## (3NH2 + NH3)/AlN(0001) with one adsorbate on each top-layer Al, surface N atom (bonded to 3 H and Al; donating an H bond to Br, donating 2 H bonds to N; 0.1 Å below the adsorbate-free surface's top heavy atom) beside reacted HBr (split into Br (with no bond to the surface) and H (on N)), adsorbate coverage of 1.00 per nm²
HSE06 ΔSCF on r2SCAN+rVV10 geometries results
remark: its lab check passed, but had no case like this; the slab has an unscreened polarization field; the slab's own field lowers the top's lines by roughly 0.55 eV against the substrate's; other products may be lower
N 1s core-electron binding energy (CEBE) from the adsorbate-free substrate's vacuum level on a scale anchored to one measured line: 403.02 eV
N 1s core-level shift with respect to the substrate line: 2.26 eV

## H2O adsorbed on Mo(110) precovered with 10.7 O per nm², 1.12 nm² cell
optB88-vdW//rev-vdW-DF2 results
remark: the same calculation in rev-vdW-DF2 missed its lab check on clean surfaces; the layer rearranges into a lower form than its reference
energy of adsorption (negative = exothermic): -0.82 eV
change in adsorption energy relative to the clean surface (positive = weaker binding): -0.13 eV

## amorphous HfO2 with 6.7×10¹⁴ OH/cm², (cyclopentadienyl)tris(dimethylamido)hafnium adsorbed on a full inhibitor layer of aniline (bound by aniline + OH* → C6H6N* + H2O; 4.2 per nm²), less one molecule per cell,, cell footprint 1.19 nm²
transition-state theory on HSE06-D3(BJ)//r2SCAN+rVV10 results
remark: not checked against measurements; one patch of a glass that a learned potential made; with estimated vibrations
Arrhenius activation energy of molecular desorption at 250 °C: 0.79 eV
log10 of the rate constant for non-dissociative desorption in s⁻¹ at 150 °C: 9.7
log10 of the rate constant for non-dissociative desorption in s⁻¹ at 250 °C: 11.5
log10 of the rate constant for non-dissociative desorption in s⁻¹ at 350 °C: 12.7

## bare amorphous InGaZnO4 substrate, N atom (bonded to 2 H and N, and to Zn of the surface; donating an H bond to O; one of 2 alike) of intact adsorbed N2H4, adsorbate coverage of 0.86 per nm²
r2SCAN on r2SCAN+rVV10 geometries results
remark: one small patch, and a learned potential made the glass
N Bader charge (ground state): -0.87 e
q_Bader(N) with the core hole (hole charge included): -0.95 e
adsorbate Bader electron gain in the core-hole state (overstates charge transfer): 0.27
highest minus lowest initial-state N 1s core-level shift (CLS) among like atoms: 0.20 eV

## bare Ru(0001), reaction HexSH → C6H13S* + H* (by S-H scission; HexSH = hexanethiol), 1.01 nm² cell
rev-vdW-DF2//r2SCAN+rVV10 results
remark: r2SCAN+rVV10 missed its lab check on barriers; a lower path may exist
activation barrier from the adsorbed state: 0.17 eV
E_TS relative to the separated reactants: -1.81 eV

## diamond cubic elemental silicon (Fd-3m), interstitial Zr, spin-polarized, total moment 3 μB at charge state +1 and 2 μB at charge state 0
HISS results
remark: the spin is unsure; such values missed their lab check
emission linewidth at 0 K for electron capture by the +1 charge state: 0.09 eV
luminescence band width at 0 K for capture of a hole by the defect with charge 0: 0.11 eV

## initially bare TiN(100), then modified (N replaced by 2 O: 1.4 per nm²), recoil ejection of O from the surface, kick along the outward normal to the O atom, which has 1 O-Ti bond to the surface and is outermost, 0.71 nm² cell at 0 K
r2SCAN+rVV10 on r2SCAN geometries results
remark: not checked against measurements
E_removal (neutral O to infinite separation, unrelaxed): 7.53 eV

## the reaction cyclo[C(CH3)(SiI)CHCHCHCH]* → (MeCp)* + SiI* on Si-terminated ZrSi2(021) (axes c < a < b)
r2SCAN+rVV10//rev-vdW-DF2 results
remark: not checked against measurements
reaction energy for separately adsorbed reactants and products: -0.80 eV

## gas-phase dissociative ionization e⁻ + YCl3(SMe2) → YCl2(SMe2) + Cl⁺ + 2 e⁻
r2SCAN-D4//ωB97X-D3(BJ) results
remark: not checked against measurements
thermodynamic threshold energy at 0 K: 18.73 eV

## amorphous SiO2 with 4.1 Si-CH3 groups/nm², C atom (in C5H10O2; bonded to 3 H and C; one of 3 alike) of reacted tBuCOOH (turned into C6H13O2 (with CH3 from the slab, on Si)), adsorbate coverage of 0.69 per nm²
r2SCAN ΔSCF on r2SCAN+rVV10 geometries results
remark: not checked against measurements; one small patch, and a learned potential made the glass; other products may be lower
core-level C 1s binding-energy shift (relative to C bonded to 3 H and C in gaseous tBuCOOH): -1.23 eV
initial-state part of the C 1s shift (relative to C bonded to 3 H and C in gaseous tBuCOOH): -0.50 eV
final-state (screening) part of the C 1s shift (relative to C bonded to 3 H and C in gaseous tBuCOOH): -0.73 eV

## NH2/NH-terminated β-Si3N4(0001) (6.0 NH2 nm⁻², 6.0 NH nm⁻²), band of the antisymmetric C-H stretch of CH2 bonded to two C (mixed with the antisymmetric C-H stretch of CH2 bonded to C and Si; antisymmetric C-H stretch of CH3 bonded to C; one mode per cell) at the reacting site after the step N-H* + Si(nPr)Cl3 → N-Si(nPr)Cl2* + HCl, cell covering 1.5 square nanometres
DFT (PBEsol) results
remark: the product may have lower forms
average length of the stretching bonds: 1.106 Å

## 4H-carborundum (P63mc), Pt at the Si position, lattice site of multiplicity 2 and Wyckoff letter b, bonded to 4 C, bond lengths averaging 1.89 Å
HSE06 hybrid DFT results
d_min(Pt–C), q = +2: 1.98 Å
platinum displacement from the lattice site in the +2 charge state: 0.03 Å
d_min(Pt–C), q = +1: 2.01 Å
platinum displacement from the lattice site in the +1 charge state: 0.04 Å
d_min(Pt–C), q = 0: 2.02 Å
platinum displacement from the lattice site in the 0 charge state: 0.02 Å

## iPr-dad adsorbed on Al/Ni-terminated NiAl(110), iPr-dad: 1,4-diisopropyl-1,4-diazabutadiene
optB88-vdW//rev-vdW-DF2 results
remark: the same calculation in rev-vdW-DF2 missed its lab check
energy of adsorption (negative = exothermic): -2.25 eV
reaction energy to form it from the gases CH4, NH3 and H2: 5.94 eV

## gaseous As(CF3)2, name: bis(trifluoromethyl)arsenic
ωB97X-D3(BJ) results
vibrational zero-point energy: 0.769 eV

## gas-phase dissociative electron attachment e⁻ + CoMe2 → CoMe⁻ + CH3
B2GP-PLYP-D3(BJ)//ωB97X-D3(BJ) results
remark: not checked against measurements; a ground state's spin is unsure
thermodynamic threshold energy at 0 K: 1.72 eV

## isolated neutral Li–Xe atom pair, lowest electronic state found, relative to the separated-atom limit
scalar-relativistic LDA results
remark: not checked against measurements
pair potential V(r) at r = 1.4 Å: 11.98 eV
pair potential V(r) at r = 1.5 Å: 8.464 eV
pair potential V(r) at r = 1.6 Å: 5.934 eV
pair potential V(r) at r = 1.8 Å: 2.853 eV
pair potential V(r) at r = 2 Å: 1.336 eV
pair potential V(r) at r = 2.2 Å: 0.611 eV